[rVV10] ScSbSe₂S [Pm, no. 6]: average volume per atom = 26.1 Å^3/atom
[r2SCAN] AlAu₆Pd₂(100) surface [C2/m, no. 12], 7.0 Å slab: mean nearest-neighbour (NN) spacing = 2.661 Å, film thickness measured between the outermost atomic centers = 5.420 Å, minimum nearest-neighbour distance = 2.542 Å
[HSEsol] RbK5As2 [P3m1], (11-20) surface, 11.5 Å film: calculated band gap = 0.38 eV
[r2SCAN] Al₃InP₂Sb₂(11-20) surface [R3m, no. 160], 4.2 Å slab: electron affinity (EA) = 3.62 eV
[r2SCAN+SOC] NaFrH₂(100) surface [P4/nmm, no. 129], 13.5 Å slab: electron affinity (EA) = 0.75 eV
[r2SCAN] Al₂AuZr [P4/mmm, no. 123], neutral gold-site vacancy, calculated in a cell of 32 atoms: density of states N(E) averaged over approximately E_F ± 0.4 eV = 0.427 states/eV per atom
[MS-B86bl] TiHf₄N₅ [I4/m, no. 87] (remark: doubtful: it includes the strain energy of another functional's geometry): enthalpy of formation = -1.63 eV per atom
[r2SCAN] Cu₂AgNi [I4/mmm, no. 139], neutral hydrogen interstitial defect, calculated in a cell of 32 atoms: displacement d_max of the most displaced host atom = 0.103 Å
[PBEsol] Ni₂SrSi(100) surface [Pmmn, no. 59], 6.0 Å slab: density of states N(E) averaged over approximately E_F ± 0.2 eV = 0.646 states/eV per atom
[HISS] NaBH3 [P-1], (110) surface, 11.2 Å film: calculated direct gap E_g,dir = 6.048 eV
[PET-MAD-S 1.6 (machine-learned potential)] HfAgGe2 [P4/nmm], (100) surface, 5.8 Å film: surface energy γ = 1.66 J/m^2
[r2SCAN+SOC] Zr3Pt3ZnAl2 [Amm2], (010) surface, 6.1 Å film (remark: doubtful): density of states N(E) averaged over approximately E_F ± 0.2 eV = 0.896 states/eV per atom